Relaxed structures from a DFT study of ZnEt2 adsorbed on GaN(10-10), with one F on each top Ga and one H on each top N

They can include metastable forms and reference structures, such as a clean host or a free molecule. Learned potentials proposed many of the starting structures, and made any amorphous part.

A slab (C4F12Ga48H22N48Zn), relaxed in r2SCAN+rVV10 with the first 60 atoms held:
135
Lattice="10.8451 0 0 -4.9375 9.0948 0 0 0 36" pbc="T T F"
F 1.775 0.061 5
F 4.566 1.577 5.001
F 7.358 3.093 5.001
F -0.695 4.609 5
F 2.098 6.124 5
F 4.889 7.641 5
H 8.356 1.256 5.646
H 0.303 2.772 5.646
H 3.095 4.287 5.646
H 5.887 5.803 5.646
H -2.166 7.319 5.646
H 0.626 8.835 5.646
Ga 1.409 0.735 6.594
N 8.537 0.923 6.599
Ga 4.201 2.25 6.594
N 0.484 2.439 6.599
Ga 6.993 3.766 6.594
N 3.276 3.954 6.599
Ga -1.06 5.282 6.594
N 6.068 5.47 6.599
Ga 1.732 6.798 6.594
N -1.985 6.986 6.599
Ga 4.524 8.314 6.594
N 0.807 8.502 6.599
Ga 6.811 0.772 7.478
N 3.098 0.953 7.52
Ga -1.242 2.288 7.478
N 5.89 2.469 7.52
Ga 1.55 3.803 7.478
N -2.163 3.984 7.52
Ga 4.343 5.319 7.478
N 0.629 5.5 7.52
Ga -3.711 6.835 7.478
N 3.421 7.016 7.52
Ga -0.918 8.351 7.478
N -4.632 8.532 7.52
Ga 0 0 9.345
N 7.122 0.199 9.311
Ga 2.792 1.516 9.345
N -0.931 1.714 9.311
Ga 5.585 3.031 9.345
N 1.862 3.23 9.311
Ga -2.469 4.547 9.345
N 4.654 4.746 9.312
Ga 0.324 6.063 9.345
N -3.399 6.262 9.311
Ga 3.116 7.579 9.345
N -0.607 7.777 9.311
Ga 5.423 0 10.237
Ga 8.214 1.516 10.238
Ga 0.162 3.032 10.237
Ga 2.954 4.548 10.237
Ga 5.746 6.063 10.238
Ga -2.307 7.579 10.237
N 1.7 0.198 10.264
N 4.492 1.714 10.264
N 7.284 3.23 10.265
N -0.769 4.745 10.264
N 2.023 6.261 10.264
N 4.816 7.777 10.264
Ga 1.397 0.759 12.095
N 8.519 0.956 12.07
Ga 4.188 2.274 12.096
N 0.467 2.472 12.069
Ga 6.98 3.79 12.097
N 3.257 3.986 12.069
Ga -1.073 5.306 12.095
N 6.05 5.503 12.069
Ga 1.718 6.821 12.096
N -2.002 7.019 12.068
Ga 4.511 8.337 12.096
N 0.788 8.534 12.069
Ga 6.817 0.759 12.987
N 3.096 0.957 13.023
Ga -1.235 2.276 12.986
N 5.887 2.472 13.021
Ga 1.558 3.79 12.989
N -2.164 3.989 13.02
Ga 4.349 5.305 12.985
N 0.626 5.503 13.022
Ga -3.702 6.822 12.985
N 3.418 7.018 13.018
Ga -0.912 8.338 12.988
N -4.631 8.536 13.017
Ga -0.008 0.021 14.848
N 7.12 0.194 14.809
N -0.926 1.716 14.81
N 1.866 3.228 14.817
N 4.658 4.739 14.811
N -3.397 6.255 14.81
N -0.609 7.773 14.812
Ga 2.785 1.53 14.856
Ga 5.58 3.041 14.857
Ga -2.475 4.559 14.855
Ga 0.311 6.078 14.853
Ga 3.104 7.595 14.85
N 1.716 0.166 15.732
Ga 8.228 1.488 15.737
N 4.51 1.678 15.731
Ga 0.172 3.012 15.739
N 7.307 3.193 15.723
Ga 2.967 4.53 15.732
N -0.752 4.714 15.735
Ga 5.751 6.055 15.711
N 2.037 6.227 15.726
Ga -2.298 7.557 15.737
N 4.834 7.751 15.706
Ga 0.497 9.07 15.739
H 1.533 0.497 16.685
H 4.346 2.005 16.689
H 7.142 3.49 16.691
H -0.935 5.041 16.689
H 1.863 6.565 16.679
H 4.649 8.061 16.667
F 8.629 0.752 17.295
F 0.554 2.351 17.336
F 3.377 3.864 17.334
F 6.084 5.441 17.347
F -1.96 6.875 17.335
F 0.844 8.383 17.33
H 3.559 6.596 17.939
H 6.194 2.333 18.083
H 8 4.232 18.424
H 8.561 2.602 18.864
H 4.751 7.457 18.903
C 6.375 2.867 19.03
C 3.8 6.918 18.96
C 7.826 3.38 19.093
H 3.033 7.644 19.25
Zn 5.089 4.307 19.306
H 6.239 2.088 19.788
C 3.889 5.712 19.896
H 2.897 5.26 20.007
H 8.057 3.754 20.092
H 4.172 6.051 20.898

A slab (C4F12Ga48H22N48Zn), relaxed in r2SCAN+rVV10 with the first 60 atoms held:
135
Lattice="10.8451 0 0 -4.9375 9.0948 0 0 0 36" pbc="T T F"
F 1.775 0.061 5
F 4.566 1.577 5.001
F 7.358 3.093 5.001
F -0.695 4.609 5
F 2.098 6.124 5
F 4.889 7.641 5
H 8.356 1.256 5.646
H 0.303 2.772 5.646
H 3.095 4.287 5.646
H 5.887 5.803 5.646
H -2.166 7.319 5.646
H 0.626 8.835 5.646
Ga 1.409 0.735 6.594
N 8.537 0.923 6.599
Ga 4.201 2.25 6.594
N 0.484 2.439 6.599
Ga 6.993 3.766 6.594
N 3.276 3.954 6.599
Ga -1.06 5.282 6.594
N 6.068 5.47 6.599
Ga 1.732 6.798 6.594
N -1.985 6.986 6.599
Ga 4.524 8.314 6.594
N 0.807 8.502 6.599
Ga 6.811 0.772 7.478
N 3.098 0.953 7.52
Ga -1.242 2.288 7.478
N 5.89 2.469 7.52
Ga 1.55 3.803 7.478
N -2.163 3.984 7.52
Ga 4.343 5.319 7.478
N 0.629 5.5 7.52
Ga -3.711 6.835 7.478
N 3.421 7.016 7.52
Ga -0.918 8.351 7.478
N -4.632 8.532 7.52
Ga 0 0 9.345
N 7.122 0.199 9.311
Ga 2.792 1.516 9.345
N -0.931 1.714 9.311
Ga 5.585 3.031 9.345
N 1.862 3.23 9.311
Ga -2.469 4.547 9.345
N 4.654 4.746 9.312
Ga 0.324 6.063 9.345
N -3.399 6.262 9.311
Ga 3.116 7.579 9.345
N -0.607 7.777 9.311
Ga 5.423 0 10.237
Ga 8.214 1.516 10.238
Ga 0.162 3.032 10.237
Ga 2.954 4.548 10.237
Ga 5.746 6.063 10.238
Ga -2.307 7.579 10.237
N 1.7 0.198 10.264
N 4.492 1.714 10.264
N 7.284 3.23 10.265
N -0.769 4.745 10.264
N 2.023 6.261 10.264
N 4.816 7.777 10.264
Ga 1.396 0.758 12.096
N 8.518 0.954 12.069
Ga 4.188 2.275 12.095
N 0.466 2.471 12.069
Ga 6.979 3.789 12.096
N 3.26 3.988 12.07
Ga -1.073 5.305 12.095
N 6.05 5.503 12.07
Ga 1.72 6.822 12.094
N -2.003 7.018 12.068
Ga 4.512 8.337 12.097
N 0.789 8.534 12.068
Ga 6.816 0.759 12.987
N 3.097 0.957 13.02
Ga 9.61 2.273 12.985
N 5.886 2.473 13.022
Ga 1.559 3.79 12.986
N -2.165 3.986 13.017
Ga 4.35 5.306 12.99
N 0.63 5.504 13.016
Ga -3.704 6.822 12.985
N 3.419 7.019 13.021
Ga -0.912 8.339 12.984
N -4.633 8.535 13.022
N 7.119 0.195 14.81
N 9.917 1.706 14.808
N 1.868 3.225 14.81
Ga 8.368 4.559 14.848
N 4.658 4.745 14.819
Ga 0.317 6.081 14.845
N 7.445 6.257 14.81
N -0.607 7.775 14.808
Ga -0.005 0.014 14.857
Ga 2.787 1.53 14.854
Ga 5.576 3.046 14.856
Ga 3.104 7.596 14.852
N 1.725 0.163 15.728
Ga 8.228 1.492 15.736
N 4.51 1.683 15.735
Ga 0.171 3.013 15.723
N 7.302 3.194 15.72
Ga 2.963 4.526 15.738
N -0.747 4.713 15.705
Ga 5.755 6.051 15.732
N 2.039 6.23 15.731
Ga -2.295 7.555 15.727
N 4.828 7.746 15.725
Ga 0.495 9.075 15.736
H 1.553 0.474 16.691
H 4.325 2.009 16.689
H 7.157 3.505 16.688
H -0.923 5.035 16.662
H 1.855 6.561 16.684
H 4.655 8.08 16.68
F 8.571 0.78 17.317
F 0.501 2.395 17.341
F 3.347 3.87 17.336
F -1.892 6.778 17.288
F 0.819 8.39 17.335
F 6.14 5.44 17.36
H -4.427 8.415 18.004
H 8.744 3.851 18.066
H -1.93 9.05 18.462
H 7.182 3.346 18.736
H 1.873 1.26 18.875
C 8.207 3.629 18.998
C -3.943 8.33 18.99
C 2.162 0.23 19.105
Zn -3.356 6.497 19.288
H 8.688 2.737 19.411
H 6.113 8.615 19.694
C -2.62 4.827 19.947
H 2.566 0.234 20.12
H -1.585 5.031 20.25
H 7.704 4.557 20.872

The free adsorbate (C4H10Zn), relaxed in r2SCAN+rVV10:
15
C4H10Zn
Zn -0.405 -0.455 0.267
C 2.34 -1.347 -0.177
C 0.884 -1.829 -0.148
H 3.035 -2.159 -0.412
H 2.495 -0.568 -0.927
H 2.649 -0.93 0.784
H 0.773 -2.637 0.583
H 0.618 -2.271 -1.115
C -1.639 2.135 -0.284
C -1.678 0.936 0.672
H -1.842 1.839 -1.316
H -2.38 2.895 -0.018
H -0.663 2.626 -0.28
H -1.507 1.273 1.7
H -2.68 0.492 0.673
